First-principles data

[r²SCAN] LiAlI4 (I-4): mean lattice thermal conductivity at 300 K = 0.284 W/(m K), lattice thermal conductivity across the c axis at 300 K = 0.253 W/(m K), lattice thermal conductivity along the c axis at 300 K = 0.345 W/(m K), mean lattice thermal conductivity at 300 K with a single isotope of each element = 0.284 W/(m K)